First-principles data

Calculations on the Pt overlayer on Ir/Ru(0001) (−1.5% applied strain, 25 °C, 10 Pa) with VASP (RPBE) (remark: counted from water less hydrogen) yield an O adsorbate energy of 2.11 eV.

With r2SCAN, we obtain for double perovskite Cs₂NaBiBr₆ a crystal density of 4.31 g cm⁻³, a formation energy with respect to competing phases of -3 meV per atom and a cohesive energy Ec of 2.84 eV atom⁻¹.

Calculations on Ir₃In₂Ga₂(001) in P4/mmm with r2SCAN yield a surface energy of 1.11 J/m².

Calculations on half-Heusler LuPtSb in F4̄3m with HSE06 yield a calculated E_gap of 0.42 eV.

Calculations on LiTl2InCl6 in I4/m with r2SCAN+rVV10 yield an average volume per atom of 24.9 Å^3/atom.

Calculations on NiInSn(011̄2) in R3̄m with RPBE yield a hydrogen adsorption energy calculated with the RPBE functional of 0.06 eV, an adsorption energy of CO calculated with the RPBE functional of -0.82 eV and a ΔE(*H) − ΔE(*CO) (GGA-RPBE) of 0.88 eV.

With r2SCAN+rVV10, we obtain for Cs₂ICl in I4/mmm an E_form of -2.02 eV atom⁻¹.

With r2SCAN+rVV10, we obtain for a (100)-oriented surface of germanium(II) fluoride (GeF₂) in P2₁2₁2₁ a surface energy of 0.22 J/m².

With HSE06, we obtain for CaTiBr₆ in R3 a calculated smallest direct band-gap energy Eg,dir of 2.63 eV.

With r2SCAN, we obtain for RbLa₂H₂S₂(011̄3) in P3̄m1 a vacuum work function of 2.47 eV.

Calculations on LaAu₂ in Imma (spin-unpolarized) with r2SCAN+rVV10 yield a crystal density of 12.53 g cm⁻³, a cohesive energy Ec of 4.81 eV atom⁻¹ and a DOS at the Fermi level of 0.767 per eV per atom.

With r2SCAN, we obtain for Ca3MgV2O9 in P-3c1 a crystal density of 3.94 g cm⁻³, a formation energy with respect to competing phases of 67 meV per atom and a cohesive energy Ec of 5.85 eV atom⁻¹.

With r2SCAN, we obtain for ScRu₃C in Pm3̄m a crystal density of 8.96 g cm⁻³, a formation energy with respect to competing phases of -8 meV per atom, a cohesive energy Ec of 6.41 eV atom⁻¹ and a DOS at the Fermi level of 0.46 per eV per atom.

With optB86b-vdW, we obtain for TlSnF₃ in R3c a crystal density of 6.33 g cm⁻³ and a formation energy with respect to competing phases of 13 meV per atom.

Calculations on +0.5%-strained Si(111) with a mixed 2:1 H/Cl termination with PBEsol yield a grafting energy of -0.233 eV per site.

Calculations on BaNb₂O₃(PO₄)₂ in R3̄c with r2SCAN yield a crystal density of 4.22 g cm⁻³, a formation energy with respect to competing phases of -12 meV per atom and a cohesive energy Ec of 6.17 eV atom⁻¹.

With VASP (PBEsol with hybrid band edges), we obtain for SnO with 10^19.7 sodium dopant atoms per cubic centimetre, synthesized at 200 °C with the anion share set to 1 a log10 of the free hole concentration p in cm⁻³ of 19.61 and a decimal logarithm of the compensation charge density in cm⁻³ of 13.71.

With r2SCAN, we obtain for Si₅₁Se in R3 an average volume per atom of 20.2 Å^3/atom.

Calculations on Ti5Nb5Ge6 in Cm with r2SCAN yield a crystal density of 7.30 g cm⁻³, a formation energy with respect to competing phases of 19 meV per atom, a cohesive energy Ec of 5.56 eV atom⁻¹ and a DOS at the Fermi level of 0.70 per eV per atom.

Calculations on LaPdBi in P4/nmm with r2SCAN yield a net magnetic moment μ of 0.00 μB per atom.

Calculations on MgAlH₅ in C2/c with r2SCAN yield an E_form of -0.13 eV atom⁻¹.

Calculations on Sn knocked out of AlP at +1.5% strain with VASP (LDA) yield a knock-on threshold electron energy of 490 keV, a Frenkel-pair formation energy EFP of 7.27 eV, a barrier height for the return path of 0.374 eV and a relaxation volume of the defect pair of 0.868 Å^3.

With r2SCAN, we obtain for YNi₂Ge₂ in I4/mmm an average volume per atom of 15.9 Å^3/atom.

With r2SCAN, we obtain for Li₃SbO₃ in R3̄ a net magnetic moment μ of 0.00 μB per atom.